r²SCAN, with independent particles predicts that Pr2Zn7Al (P-4m2) has a 365 nm k value of the film of 2.67 and a n$_{film}$(365 nm) of 2.57. r²SCAN, with independent particles gives SnIr$_{3}$La$_{6}$ (P2$_{1}$/m) a 365 nm k value of the film of 2.47 and a n$_{film}$(365 nm) of 2.81. r²SCAN+U with the gap of HSE06, with independent particles predicts that Co$_{3}$Mg$_{2}$O$_{8}$ (P$\bar{1}$) has a 365 nm k value of the film of 0.73 and a n$_{film}$(365 nm) of 3.17. r²SCAN+U with the gap of HSE06, with independent particles gives TaFeMnMgO$_{6}$ (R3) a 365 nm k value of the film of 0.17 and a n$_{film}$(365 nm) of 2.15.